DFT results

Calculations on In2O3:Re (Ia-3, [Re] = 9.5×10²⁰ cm⁻³, 3.12% of In sites) (periodically repeated neutral dopants, site with 6 O neighbors and point symmetry -3, r2SCAN lattice constants of the pristine host, no SOC) with r²SCAN (remark: not checked against measurements; one dopant per cell can't show mixed charge states) yield a free-electron-to-donor ratio n/ND of 1.
With HSE06 on r2SCAN geometries, we obtain for MgZnO2:In (space group Pmc2₁) with In substituting 6.25% of Zn, [In_Zn] = 1.3×10²¹ cm⁻³ (ordered alloy, periodically repeated neutral dopants, lattice constants fixed at the undoped r2SCAN values, no SOC) (remark: not checked against measurements) a free-electron-to-donor ratio n/ND of 1 and a calculated host Eg without dopants of 3.844 eV.
With LAK on r2SCAN geometries, we obtain for ZnO (P63mc) at a doping level of 1.2×10²¹ cm⁻³ (2.78% substitution of Zn by P) (dopants neutral and periodically arranged, cell fixed at undoped r2SCAN, Wyckoff site symmetry m, no SOC) (remark: not checked against measurements; another form is close in energy, and other methods may prefer it; one dopant per cell can't show mixed charge states) a free-electron-to-donor ratio n/ND of 1.
Calculations on Ti_Zn-doped Zn2SnO4 (P4122) at 6.25% site fraction, 1.5×10²¹ Ti/cm³ (periodically repeated neutral dopants, site with 6 O neighbors and point symmetry 2, r2SCAN lattice constants of the pristine host, no SOC) with r²SCAN (remark: not checked against measurements; one dopant per cell can't show mixed charge states) yield a free-electron-to-donor ratio n/ND of 1.
Calculations on In2O3 (Ia-3) with Br on 2.08% of the O sites (9.5×10²⁰ cm⁻³) (periodic array of neutral dopants, at the undoped r2SCAN lattice, no spin-orbit coupling) with LAK on r2SCAN geometries (remark: not checked against measurements) yield a free-electron-to-donor ratio n/ND of 1.
Calculations on Si-doped GaP (F-43m, 7.7×10²⁰ cm⁻³, 3.12% of Ga sites substituted) (periodic charge-neutral doping, pristine r2SCAN lattice constants, SOC not included) with HSE06 on r2SCAN geometries (remark: not checked against measurements) yield a free-electron-to-donor ratio n/ND of 1 and a calculated host Eg without dopants of 2.262 eV.
With LAK on r2SCAN geometries, we obtain for ZnSe (F-43m) with Cl on 1.56% of the Se sites (3.4×10²⁰ cm⁻³) (periodic array of neutral dopants, at the undoped r2SCAN lattice, no spin-orbit coupling) (remark: not checked against measurements) a free-electron-to-donor ratio n/ND of 1.
With LAK on r2SCAN geometries, we obtain for Al-doped CdTe (F-43m, 2.3×10²⁰ cm⁻³, 1.56% of Cd sites substituted) (regular array of uncharged dopant atoms, r2SCAN+rVV10-optimized cell of the undoped host, spin-orbit effects omitted) (remark: not checked against measurements) a free-electron-to-donor ratio n/ND of 1.
With TASK on r2SCAN geometries, we obtain for Zn2SnO4 (P4122) with Ta on 25% of the Sn sites (3.1×10²¹ cm⁻³) (periodic array of neutral dopants, at the undoped r2SCAN lattice, no spin-orbit coupling) (remark: not checked against measurements; one dopant per cell can't show mixed charge states; dopant states pin the Fermi level, so the carrier count is an estimate) a free-electron-to-donor ratio n/ND of 0.67.
Calculations on c-BN:Ge (F-43m) with Ge_B on 6.25% of B sites, 5.3×10²¹ cm⁻³ (periodic charge-neutral doping, pristine r2SCAN lattice constants, SOC not included) with LAK on r2SCAN geometries (remark: not checked against measurements) yield a free-electron-to-donor ratio n/ND of 1.
Calculations on Zn2SnO4 (P4122) containing 7.7×10²⁰ cm⁻³ substitutional Ta on Sn sites (6.25% site fraction) (periodic charge-neutral doping, pristine r2SCAN lattice constants, SOC not included) with LAK on r2SCAN geometries (remark: not checked against measurements) yield a free-electron-to-donor ratio n/ND of 1.
With HSE06 on r2SCAN geometries, we obtain for F-43m GaP with [S_P] = 1.5×10²¹ cm⁻³ (6.25% of P sites) (periodic charge-neutral doping, pristine r2SCAN lattice constants, SOC not included) (remark: not checked against measurements) a free-electron-to-donor ratio n/ND of 1 and a calculated host Eg without dopants of 2.263 eV.